Simulation summary

According to PBE0@PBE, a neutral S-on-Se antisite in Zn3S2Se (space group R3m) (24-atom cell) has a calculated largest spacing between adjacent energy levels near the Fermi level of 3.621 eV and a calculated energy of the lowest unoccupied state relative to the highest occupied state of 3.621 eV. At the SevenNet-l3i5 (machine-learned potential) level, the (11-20) facet of ordered Zn0.5Hg0.5Te (space group R3m) (4.5 Å film) shows a surface energy σ of 0.09 J m-2. According to MACE-MPA-0 (machine-learned potential), CdMg2ZnO4 (space group Pm) has a bulk modulus K of 101 GPa. According to GGA-PBEsol, Hf3ZrGe2Si6 (space group C2) has a heat of formation of -0.61 eV per atom. According to GGA-PBEsol, the (100) surface of RhNiAs (space group P4/nmm) (5.3 Å film) (remark: doubtful) has a near-Fermi-level density of states (DOS, window half-width ≈ 0.2 eV) of 0.675 states/eV per atom. At the GGA-PBE level, the (11-20) facet of ordered HgS0.5Te0.5 (space group R3m) (6.6 Å film) shows an electron affinity χ of 4.38 eV. According to PET-OMat-S (machine-learned potential), the (110) surface of Fe3Ni2 (space group C2/m) (7.5 Å film) has a surface energy σ of 2.46 J m-2. According to GGA-PBE, a neutral Al-on-vanadium antisite in Al3V3N8 (space group P-6) (28-atom cell, from the pure elements) (remark: doubtful: it includes the strain energy of another functional's geometry) has a formation energy of 0.60 eV.